Gd-doped monoclinic HfO₂ (P21/c) with Gd on 6.25% of cation sites and charge-compensating vacancies on 1.56% of O sites, epitaxially strained to the (111) plane of the polar phase at -2% biaxial strain, in its own lowest-energy orientation, single Hf₃₀Gd₂O₆₃ SQS by PBEsol (remark: not checked against measurements; the monoclinic phase is strongly distorted) → energy relative to the polar orthorhombic Pca2_1 film -4.2 meV per formula unit
Ga:ZrO₂ in the antipolar Pbca phase, 12.5 cation% Ga, with compensating V_O on 3.12% of O sites, epitaxially strained to the (111) plane of the polar phase at +2% biaxial strain, in its own lowest-energy orientation, single Zr₂₈Ga₄O₆₂ SQS by PBEsol (remark: not checked against measurements; the polar phase is strongly distorted) → energy relative to the polar orthorhombic Pca2_1 film 47.3 meV per formula unit
Sc-doped monoclinic HfO₂ (P21/c) with Sc on 6.25% of cation sites and charge-compensating vacancies on 1.56% of O sites, epitaxially strained to the (111) plane of the polar phase at +3% biaxial strain, in its own lowest-energy orientation, single Hf₃₀Sc₂O₆₃ SQS by HSE06 on r2SCAN+rVV10 geometries (remark: not checked against measurements) → energy relative to the polar orthorhombic Pca2_1 film -41.2 meV per formula unit
Be-doped monoclinic Hf₀.₅Zr₀.₅O₂ (P21/c) with Be on 3.12% of cation sites and charge-compensating vacancies on 1.56% of O sites, epitaxially strained to the (001) plane of the polar phase at -2% biaxial strain, in its own lowest-energy orientation, single Zr₁₆Hf₁₅BeO₆₃ SQS by PBEsol (remark: not checked against measurements) → energy relative to the polar orthorhombic Pca2_1 film -48.1 meV per formula unit
La-doped monoclinic HfO₂ (P21/c) with La on 6.25% of cation sites and charge-compensating vacancies on 1.56% of O sites, epitaxially strained to the (001) plane of the polar phase at -3% biaxial strain, in its own lowest-energy orientation, single Hf₃₀La₂O₆₃ SQS by LDA (remark: not checked against measurements) → energy relative to the polar orthorhombic Pca2_1 film -9.9 meV per formula unit
Gd:ZrO₂ in the antipolar Pbca phase, 12.5 cation% Gd, with compensating V_O on 3.12% of O sites, epitaxially strained to the (111) plane of the polar phase at 0% biaxial strain, in its own lowest-energy orientation, single Zr₂₈Gd₄O₆₂ SQS by r2SCAN+rVV10 (remark: not checked against measurements; a more distorted form of the stress-free polar phase is lower) → energy relative to the polar orthorhombic Pca2_1 film -17.6 meV per formula unit
tetragonal (P42/nmc) ZrO₂:Ca with Ca at a cation-site fraction of 6.25% and compensating V_O at an O-site fraction of 3.12%, epitaxially strained to the (111) plane of the polar phase at 0% biaxial strain, in its own lowest-energy orientation, single Zr₃₀Ca₂O₆₂ SQS by HSE06 on r2SCAN+rVV10 geometries (remark: the same calculation in r2SCAN+rVV10 missed its lab check; the polar phase is strongly distorted) → energy relative to the polar orthorhombic Pca2_1 film -11.4 meV per formula unit
La:HfO₂ in the antipolar Pbca phase, 12.5 cation% La, with compensating V_O on 3.12% of O sites, epitaxially strained to the (001) plane of the polar phase at +2% biaxial strain, in its own lowest-energy orientation, single Hf₂₈La₄O₆₂ SQS by r2SCAN (remark: not checked against measurements; the polar phase is strongly distorted) → energy relative to the polar orthorhombic Pca2_1 film -7.7 meV per formula unit
HfO₂ + 12.5 at.% Ce (cation basis), orthorhombic Pbca, antipolar, epitaxially strained to the (001) plane of the polar phase at 0% biaxial strain, in its own lowest-energy orientation, single Hf₂₈Ce₄O₆₄ SQS by LDA (remark: not checked against measurements) → energy relative to the polar orthorhombic Pca2_1 film -6.9 meV per formula unit
Gd:HfO₂ in the antipolar Pbca phase, 12.5 cation% Gd, with compensating V_O on 3.12% of O sites, epitaxially strained to the (111) plane of the polar phase at -2% biaxial strain, in its own lowest-energy orientation, single Hf₂₈Gd₄O₆₂ SQS by r2SCAN+rVV10 (remark: not checked against measurements) → energy relative to the polar orthorhombic Pca2_1 film 2.6 meV per formula unit
titanium-doped ZrO₂, monoclinic P21/c polymorph, 12.5% cation-site doping, epitaxially strained to the (001) plane of the polar phase at 0% biaxial strain, in its own lowest-energy orientation, single Zr₂₈Ti₄O₆₄ SQS by HSE06 on r2SCAN+rVV10 geometries (remark: not checked against measurements) → energy relative to the polar orthorhombic Pca2_1 film -49.1 meV per formula unit
tetragonal P42/nmc ZrO₂ with Ce substituting 12.5% of the cations, epitaxially strained to the (111) plane of the polar phase at -2% biaxial strain, in its own lowest-energy orientation, single Zr₂₈Ce₄O₆₄ SQS by LDA (remark: the same calculation in r2SCAN+rVV10 missed its lab check) → energy relative to the polar orthorhombic Pca2_1 film -33.2 meV per formula unit